Calculated properties

According to DFT (r2SCAN), ordered Rb0.5K0.5CaAs in P4mm (remark: without LO-TO splitting) has a top zone-centre optical mode of 227 cm^-1. According to WC, Co2NiGa3 in P4/mmm has a near-Fermi-level density of states (DOS, window half-width ≈ 0.4 eV) of 0.536 states/eV per atom. At the DFT-LDA level, Ti2NP in P6_3/mmc shows a near-Fermi-level density of states (DOS, window half-width ≈ 0.2 eV) of 0.259 states/eV per atom. At the DFT (PBEsol) level, VRuO4 in Cmmm shows a B0 of 273 GPa. According to hybrid DFT (HSE06), Y2Sc2GaN5 in Immm (constrained to the Y2Sc2InN5 lattice) has a mean nearest-neighbour (NN) spacing of 2.288 Å and an average distance from the Ga site to its 6 nearest neighbors of 2.322 Å. According to DFT (r2SCAN), TiPd3 in I4/mmm (remark: without LO-TO splitting) has a top zone-centre optical mode of 204 cm^-1. At the HISS level, Ga6PAs4Sb in P3m1 shows a theoretical minimum direct band gap of 0.743 eV. At the DFT (PBEsol) level, Mg3Te2S in Cc (-0.75% biaxial strain parallel to (001)) shows a volume of 29.0 Å^3/atom.